At the r2SCAN+rVV10 level, Ba5 O1 P2 S1 (space group Cmc21) shows an E_hull of 49 meV atom⁻¹, an atomization energy per atom of 4.53 eV atom⁻¹ and a density of 4.71 g/cm³.
At the r2SCAN meta-GGA level, wurtzite BeTe shows a Psp of 58.5 μC cm⁻², an upper-bound estimate of the polarization reversal barrier Eb of 225 meV atom⁻¹, a polar double-well depth (upper bound) of 225 meV atom⁻¹, an upper limit on the intrinsic ferroelectric switching field Esw of 47.0 MV/cm and an energy difference ΔE (non-polar reference minus polar structure) of 225 meV atom⁻¹.
According to r2SCAN+U, Cr1 O6 Sb1 Sn1 (space group P42nm) (temp. 300 K) has a lattice contribution to the thermal conductivity of 34 W/(m K), an isotopically pure κph of 35 W/(m K), a phonon thermal conductivity for a grain size of 100 nm of 15 W/(m K), a lattice contribution to the thermal diffusivity of 13 mm²/s, a volumetric heat capacity at constant volume of 2.65 MJ/(m³ K) and a heat-capacity-weighted phonon–phonon linewidth in per cent of frequency of 0.64.
According to r2SCAN+U, Mg1 Mn1 O6 Sb1 (space group P-31c) (temp. 300 K) has a frequency ω at which the normalized cumulative κL reaches 50% of 77 cm-1 and a frequency ω at which the normalized cumulative κL reaches 90% of 165 cm-1.
According to r2SCAN meta-GGA, the P 2p core level of Ag1 P1 Se1 (space group Pnma) (reference: CoP, in space group 62) has an EB referred to the Fermi level of 129.85 eV, a chemical shift of the core level of 0.35 eV, an initial-state shift of 0.31 eV and a relaxation contribution to the binding energy shift of 0.04 eV.
According to r2SCAN meta-GGA, Ca1 O5 Ti2 (space group Pmmn) has a square root of the per-axis mean-square displacement (MSD) of Ca at 298 K of 0.088 Å, a square root of the per-axis mean-square displacement (MSD) of Ti at 298 K of 0.070 Å and a square root of the per-axis mean-square displacement (MSD) of O at 298 K of 0.090 Å.
At the r2SCAN+U level, Li2FeBr4 (space group Cmmm) shows a mean vibrational wavenumber of the Li sublattice of 206 cm-1, a mean vibrational wavenumber of the Fe sublattice of 145 cm-1 and a mean vibrational wavenumber of the Br sublattice of 101 cm-1.
At the HSE06+SOC level, holes in Ge1 Se2 Sr1 (space group Pmc21) shows a thermopower at 600 K for a doping level of 1e+18 cm⁻³ of 596 uV/K, a thermopower at 600 K for a doping level of 1e+19 cm⁻³ of 400 uV/K, a thermopower at 600 K for a doping level of 1e+20 cm⁻³ of 223 uV/K and a thermopower at 600 K for a doping level of 1e+21 cm⁻³ of 100 uV/K.
According to PBEsol+U, B2 Mn3 O6 (space group Pnnm) has a ν of the strongest IR band of 1237 cm-1, an IR intensity of the most intense mode of 2525 km/mol, a summed IR intensity ΣI_IR of 8061 km/mol and an ωLO,max of 1359 cm-1.
At the r2SCAN meta-GGA level, half-Heusler HoNiSb shows a maximum longitudinal piezoelectric stress coefficient of 0.39 C/m2, a piezoelectric coefficient d33 maximized over crystal orientation of 3.5 pC/N, a largest shear piezoelectric strain coefficient of 6.1 pC/N, a hydrostatic piezoelectric strain coefficient (magnitude) of 0.0 pC/N, a max. longitudinal piezo voltage constant g of 20.0 mV m/N and a maximum thickness-mode electromechanical coupling coefficient k_t² of 0.5 %.
At the r2SCAN+rVV10 level, Mg2CdSeS2 (space group Cmc21) (at 300 K) shows a cutoff frequency for 50% of the phonon heat transport in 100 nm grains of 61 cm-1 and a cutoff frequency for 90% of the phonon heat transport in 100 nm grains of 188 cm-1.
According to HSE06 hybrid DFT, K2MoO4 (space group C2/m) has an optical dielectric constant of 2.54, a n of 1.59, an optical anisotropy Δn of 0.010, a reflectance in the transparent region below the gap of 0.052 and an αel of 10.3 Å³ per formula unit.
According to r2SCAN+U, ZnNiTiO4 (space group Imma) (at 300 K) has an a-axis lattice thermal conductivity of a single 100 nm grain of 5.6 W/(m K), an intragranular κ_lat along the b axis (grain size 100 nm) of 9.0 W/(m K) and a c-axis lattice thermal conductivity of a single 100 nm grain of 4.9 W/(m K).
At the r2SCAN+rVV10 level, Al2 S2 Te1 (space group I41md) shows a V/N of 25.2 Å3/atom.
At the r2SCAN+rVV10 level, Se3 Th1 (space group P21/m) shows a maximum phonon wavenumber of 293 cm-1, a centroid of the phonon DOS of 129 cm-1, an equivalent Debye temperature for the first phonon frequency moment of 248 K, a largest gap in the phonon spectrum of 86 cm-1, a ZPE of 24.1 meV atom⁻¹ and a specific heat at constant volume at 298 K of 0.204 J g⁻¹ K⁻¹.
According to r2SCAN meta-GGA, B2 Co2 Pr1 (space group I4/mmm) has a room-temperature resistivity of 18.0 μΩ·cm.